[r²SCAN] La2Re2O7 (space group Fd-3m): volumetric mass density = 8.55 g/cm^3, energy relative to competing phases = 117 meV atom⁻¹, crystal binding energy relative to isolated atoms = 6.46 eV per atom
[r2SCAN+U] Li5Mn4O10 (space group P1): volumetric mass density = 4.06 g/cm^3, energy relative to competing phases = 47 meV atom⁻¹
[r²SCAN] intermetallic ZrCoGaAl₄ (space group No. 25): net spin moment = 0.00 μB per atom
[r2SCAN+rVV10] RhSCl (space group P-3m1): layer exfoliation energy = 20.7 meV/Å²
[r2SCAN+rVV10] cubic Na₃SbSe₄: calculated smallest valence-to-conduction band separation at the same k-point = 1.36 eV
[r²SCAN] thallium iron selenide TlFe₂Se₂ (space group No. 63): calculated Eg = 0.22 eV
[r²SCAN] copper nickel oxide CuNi₃O₄ (space group No. 12): highest magnetic moment on any atom = 1.57 μ_B, magnetization = 0.00 T, magnetic energy difference ΔE = E_other − EFM (lowest-energy other order) = -78.8 meV per magnetic atom
[r²SCAN] chromium niobium oxide CrNbO₄ (space group No. 65): ΔHf = -2.68 eV per atom